Simulation summary

Task: estimate the hybrid DFT (HSE06) result for V2STe3 (P-3m1).
Answer: calculated band gap 0.0 eV

Task: estimate the PET-OMAD-S (machine-learned potential) result for In1 Sb1 Se2 (R-3m).
Answer: bulk modulus 48 GPa

Q: What does DFT (r2SCAN) give for As2 Hf1 Pt1 Sr1 (I-4m2) (remark: without LO-TO splitting)?
A: The top optical phonon is 212 cm-1.

Q: What does MS-B86bl give for Lu2 Se1 Si1 (P4/mmm)?
A: The volume is 23 Å³/atom.

Q: What does DFT-PBEsol give for Au2 Cr1 O2 (P-3m1) ((0001) in-plane biaxial strain of +1%, no out-of-plane cell relaxation)?
A: The spin polarisation near the Fermi level is 86.15 %, the largest spin moment on one atom is 2.299 μB, the energy relative to the unstrained cell is 2.933 meV/atom and the mean in-plane stress, positive in tension is 3.658 GPa.

Task: estimate the r²SCAN+D3(BJ) result for HfSn2S3Se3 (P3m1) (remark: without LO-TO splitting).
Answer: top optical phonon 335 cm-1

Q: What does DFT-PBEsol give for Mg1 Sc1 Zr4 (Cmmm) (remark: without LO-TO splitting)?
A: The top optical phonon is 263 cm-1.

Q: What does hybrid DFT (HSE06) give for Al1 B4 Mo1 (P6/mmm) (-2.4% axial strain in the [1-100] direction)?
A: The volume is 8 Å³/atom.

Q: What does r²SCAN+D3(BJ) give for TaPtSe3Te (Cm)?
A: The lowest optical phonon at the zone centre (negative if imaginary) is 68.16 cm⁻¹.

Q: What does DFT-PBEsol give for Re3Ru5 (P-6m2)?
A: The lowest optical phonon at the zone centre (negative if imaginary) is 62.92 cm⁻¹, the resistivity from phonons at 300 K (in the basal plane) is 9.702 μΩ cm, the resistivity from phonons at 300 K (along c) is 13.32 μΩ cm, the electron-phonon coupling constant λ is 0.490 and the electrons' mean free path at 300 K is 7.337 nm.

Task: estimate the DFT (LDA) result for TaS2 (tantalum(IV) sulfide) (R-3m) (-2.4% isotropic strain within the (0001) plane).
Answer: lowest optical phonon at the zone centre (negative if imaginary) 236.3 cm⁻¹

Task: estimate the AM05 result for Pb2Fe2OS2F2 (I4/mmm).
Answer: calculated band gap 0.0 eV

Task: estimate the DFT-PBEsol result for Fe1 O1 Sc3 (Pm-3m) (-0.5% isotropic strain within the (111) plane).
Answer: lowest optical phonon at the zone centre (negative if imaginary) 111.8 cm⁻¹

Q: What does hybrid DFT (HSE06) give for Co1 Ni1 Zn2 (P4/mmm)?
A: The volume is 12 Å³/atom.

Task: estimate the DFT (r2SCAN) result for Ni5Al3 (Cmmm) (-1% biaxial strain in the (100) plane).
Answer: longest distance from Ni to its first shell of neighbours 3.001 Å and strain normal to the (100) plane 1.328 %

Q: What does DFT-PBEsol give for Mo1 Pt1 Ti2 (P4/mmm)?
A: The density of states within about 0.4 eV of the Fermi level is 0.702 states/eV per atom and the highest zone-centre vibration of the computed cell is 324.5 cm⁻¹.

Task: estimate the hybrid DFT (HSE06) result for Ni6 Ta1 Zn1 (P-6m2).
Answer: calculated band gap 0.0 eV

Q: What does DFT (r2SCAN) give for N1 Nb2 Ta1 (Cmmm)?
A: The volume is 15 Å³/atom.

Q: What does PET-OMat-S (machine-learned potential) give for Al2 Ba1 Ge2 O8 (P-3)?
A: The elastic constant C44 is 23.62 GPa, the Poisson's ratio (Hill average) is 0.320, the longitudinal speed of sound in a polycrystal is 5.611 km/s, the transverse speed of sound in a polycrystal is 2.884 km/s and the elastic Debye temperature is 380.0 K.

Task: estimate the MACE-MPA-0 (machine-learned potential) result for As4 Pd1 Sr3 (Immm) ((001) in-plane biaxial strain of +2.4%, no out-of-plane cell relaxation).
Answer: lowest optical phonon at the zone centre (negative if imaginary) 59.67 cm⁻¹

Task: estimate the DFT (r2SCAN) result for Ba1 Ga4 O9 Sr2 (R32) (remark: doubtful).
Answer: lowest optical phonon at the zone centre (negative if imaginary) -149.0 cm⁻¹, mean electronic relative permittivity 4.066, long-wavelength refractive index (mean over directions) 2.017 and birefringence (extraordinary less ordinary index) 0.040

Task: estimate the PET-OMat-S (machine-learned potential) result for Hg2Cd2S3Se (P3m1) (remark: without LO-TO splitting).
Answer: top optical phonon 269 cm-1

Task: estimate the N12 result for ordered Sn0.5Si2Ge0.5C2 (Cm).
Answer: energy of formation 0.2 eV/atom

Task: estimate the RPA@r²SCAN result for L12 tantalum trialuminide.
Answer: energy of formation -0.2 eV/atom
Experiment gives TaAl3 (I4/mmm) a formation enthalpy of -95.3 kJ/mol (298 K, Knudsen effusion mass spectrometry).

Q: What does HISS+SOC give for HfZrMo2 (P4/mmm) (on the lattice of HfTaMo2)?
A: The calculated band gap is 0.0 eV.

Q: What does DFT (r2SCAN) give for As1 In2 N1 (P4/mmm) (at a pressure of 6 GPa)?
A: The lowest optical phonon at the zone centre (negative if imaginary) is -162.2 cm⁻¹.

Q: What does DFT-PBEsol give for Mn2B (dimanganese boride) (I4/mcm) (+1% isotropic strain within the (100) plane)?
A: The density of states within about 0.2 eV of the Fermi level is 0.839 states/eV per atom, the energy relative to the unstrained cell is 3.146 meV/atom and the mean in-plane stress, positive in tension is 5.763 GPa.

Q: What does WC give for Ag1 Au2 Sn1 (I-4m2)?
A: The density of states within about 0.2 eV of the Fermi level is 0.264 states/eV per atom and the mean Fermi velocity is 9.536 10⁵ m/s.

Task: estimate the WC result for CaMg2Al6C6 (P-31m) (remark: doubtful: it includes the strain energy of another functional's geometry).
Answer: energy of formation -0.2 eV/atom

Task: estimate the DFT-PBEsol result for Lu3 Mo1 O6 (R-3).
Answer: volume 13 Å³/atom

Task: estimate the DFT-PBEsol result for CSi7 (Pm).
Answer: mean distance from the C site to its 4 nearest neighbours 2.004 Å

Task: estimate the DFT (r2SCAN) result for Bi4 O4 Se1 Te1 (Cmmm).
Answer: mean electron mass 0.16 m_e